Computed values

Formula; Space group; Functional; Formation energy [eV/atom]
orthorhombic TiAgF5; Immm; DFT-r2SCAN; -2.96
orthorhombic NaGe; Cmcm; DFT-r2SCAN; -0.17